DFT results

A surface In atom (bonded to 3 O, and to C of the adsorbate; 0.6 Å below the adsorbate-free surface's top heavy atom) beside reacted InEt3 (split into C4H10In (on O) and C2H5 (on In)) on InGaZnO4 (amorphous, bare surface) (surface concentration Γ = 0.86 nm⁻²) was studied in PBEsol ΔSCF on r2SCAN+rVV10 geometries (remark: its lab check passed, but had no case like this; one small patch, and a learned potential made the glass; other products may be lower), where its In 3d5/2 relative binding energy (substrate line set to zero) equals 0.03 eV.